Calculated properties

DFT (r2SCAN) run on rubidium fluoroberyllate (No. 62), (100) face, top layer Rb, then F finished: filled surface states above valence top = 0.26 eV, tensile surface stress averaged over directions = 0.3 N/m
r²SCAN with HSE06 band edges run on LiAlGe (F-43m), Mg on Al's site, in the growth that favours it most finished: formation energy with Fermi level at valence band top (charge 0) = 0.26 eV, formation energy with Fermi level at valence band top (charge -1) = 0.28 eV
r²SCAN+U run on quadruple perovskite LaCu3Fe4O12 finished: nearest neighbours (Cu–O) = 1.86 Å, nearest neighbours (Fe–O) = 2.01 Å, nearest neighbours (La–O) = 2.64 Å
DFT (r2SCAN) run on Ta0.25Ho0.75B2 (No. 191), randomly mixed alloy finished: energy of formation = -0.73 eV per atom